{"compound": "cadmium silicon phosphide chalcopyrite", "experimental value": "bulk modulus 97 GPa (chalcopyrite)", "method": "r2SCAN", "K0 [GPa]": 83}
{"compound": "tetragonal Mg2AlVN4", "space_group": "I-4", "method": "r²SCAN+rVV10", "rigidity modulus [GPa]": 80, "Young modulus [GPa]": 205}
{"compound": "trigonal CaSc2Hf3Co4Bi4Te2", "space_group": "P3m1", "method": "HSE06", "computed Eg (direct) [eV]": 0.65}
{"compound": "tetragonal In5SbTe4", "space_group": "I4/mmm", "method": "r²SCAN+rVV10, from the Fermi surface", "average plasma frequency [eV]": 5.79}